Ta2MoC3 (P63/mmc)
functional: DFT-r2SCAN
enthalpy of formation: -0.44 eV atom⁻¹